Computed values

* Nb4ZnSnC2 (space group P-6m2), (11-20) slab, 7.9 Å thick: HSE06 theoretical Eg 0.00 eV
* Hf4Rh3Zn (space group I4/mmm), (100) slab, 9.2 Å thick: PBEsol work function φ 4.11 eV
* Y2Pt2Sn (space group P4/mbm): PBEsol B0 113 GPa
* Ag2MoBr6 (space group R-3): r²SCAN+rVV10 net magnetic moment μ 0.22 μ_B/atom
* AgCuGa2Se4 (space group I-4): HSE06 Voigt–Reuss–Hill shear modulus 24.65 GPa, Young's modulus (Voigt–Reuss–Hill average) 65.00 GPa, second-order elastic constant C11 81.05 GPa, second-order elastic constant C12 48.02 GPa, second-order elastic constant C13 49.95 GPa, second-order elastic constant C33 79.60 GPa
* cubic Laves phase TaCr2, Ir_Cr, 1 out of 16: r²SCAN length of lattice vector a 6.915 Å, mean distance between the dopant and its 6 nearest neighbours 2.525 Å, relative change in mean atomic volume 0.926 %
* Hf2TaNb3C6 (space group P-3m1), neutral Ta-on-Hf antisite, 36-atom cell: PBEsol electronic density of states near the Fermi level (within about 0.4 eV) 0.312 states/eV per atom
* Ba2Sr2P2O (space group I4/mmm), (100) slab, 4.8 Å thick: sX-LDA theoretical Eg 0.83 eV
* Zn3Al2Si3N8 (space group Pm), C_N (site 7 of 8), 12.5% C doping: r²SCAN electronic density of states near the Fermi level (within about 0.4 eV) 0.123 states/eV per atom
* Mg2Hg2ZnS5 (space group Cm), I_S (next to 2 Hg, 1 Mg and 1 Zn), 1 out of 15: PET-OMat-S (machine-learned potential) ΔE_sub 0.55 eV
* Ag2Al2SO3 (space group C2): PBEsol B0 92 GPa
* V4N (space group Pm-3m): PBEsol+DMFT largest long-lived d-shell local moment in the paramagnetic state 0.435 μB, largest instantaneous d-shell magnetic moment 2.009 μB, mass enhancement m*/m 1.397
* NbOBr2 (space group C2), sheet, 2 layers: HSE06+D3 theoretical Eg 1.93 eV
* K5HBr4 (space group I4/mmm), Cs_K (next to 6 Br), 1 out of 15: r²SCAN ΔE_sub 0.25 eV
* Co3Al (space group Fm-3m), (110) slab, 4.0 Å thick: PBEsol+SOC net magnetic moment μ 1.01 μ_B/atom
* NbRh7 (space group Fm-3m), C_i^{0}, 32-atom simulation cell: HSE06 electronic density of states near the Fermi level (within about 0.4 eV) 0.746 states/eV per atom